When BiScO3 in R3c is calculated with HSE, the theoretical band gap is 4.21 eV.

When Hf3SnO8 in Amm2 is calculated with GW (G₀W₀@PBE), the theoretical band gap is 4.41 eV.

When unstrained Au (Fm-3m) is measured, the band gap is 0 eV (a metal, no gap). We ran GGA-PBE on face-centered cubic Au (-0.8% [001] uniaxial strain) and found that its theoretical band gap is 0.00 eV.

When HfTiZr2S8 in C222 is calculated with GGA-PBE, the theoretical band gap is 0.18 eV.

We ran GGA-PBE on Ta3TiB4 in Pm-3m and found that its theoretical band gap is 0.00 eV.

When monoclinic NaN3 (P = 1.5 GPa) is calculated with rev-vdW-DF2, the theoretical band gap is 4.09 eV.

When RhCu3 in Cmme (P = 2 GPa) is calculated with GGA-PBEsol, the theoretical band gap is 0.00 eV.

We ran GGA-PBE on Hf2TiNbSi4 in Pmmm and found that its theoretical band gap is 0.00 eV.

We ran GLLB-SC on K2SrSnBr6 in P4/m (P = 4 GPa) and found that its theoretical band gap is 2.35 eV.

Experiment gives CsPbClBr2 (phase not stated) at ambient pressure a band gap of 2.57 eV (polycrystal). We ran HSE on CsPbClBr2 in P4/mmm (P = 1.5 GPa) and found that its theoretical band gap is 2.30 eV.

We ran vdW-DF-cx on Si3CGe2 in Cm and found that its theoretical band gap is 0.00 eV.

When beta-PtTi is calculated with GGA-PBE, the theoretical band gap is 0.00 eV.

When Sr3AlAs3 in Cmce (-4.5% [100] uniaxial strain) is calculated with r²SCAN, the theoretical band gap is 1.30 eV.

When Li8ZrO6 in R-3 ([11-20]–[1-100] shear strain: +5.4%) is calculated with HSE06@PBE, the theoretical band gap is 6.90 eV.

We ran GGA-PBE on BaPtZnGa in R3m and found that its theoretical band gap is 0.00 eV.

When SrPbHf2O6 in P4/mmm is calculated with LAK, the theoretical band gap is 3.85 eV.

We ran HSE06@PBE on Zn2SnGeO6 in R3 and found that its theoretical band gap is 3.97 eV.

When BaSnTi2O6 in Pmm2 is calculated with HSE, the theoretical band gap is 2.32 eV.

We ran GGA-PBEsol on HfZrTi2O8 in Cmm2 (uniaxial [100] strain of +1%, laterally clamped) and found that its theoretical band gap is 2.33 eV.

When Al2AsSb in P-4m2 is calculated with r²SCAN, the theoretical band gap is 1.08 eV.

Measurements on Si0.8Ge0.2 (alloy, amorphous) find an optical gap of 1.62 eV (film, hydrogenated (a-Si1-xGex:H), glow discharge). When GeSi4 in Cm is calculated with r²SCAN, the theoretical band gap is 0.78 eV.

When InGaAl2N4 in Cm (+2.4% [010] uniaxial strain) is calculated with HSE06@PBE, the theoretical band gap is 3.04 eV.

When Ga6P5As in P-4m2 (-1% uniaxial strain along [100]) is calculated with HSE06@PBE, the theoretical band gap is 2.00 eV.

We ran GGA-PBEsol on HfZr3S8 in P-4m2 and found that its theoretical band gap is 0.79 eV.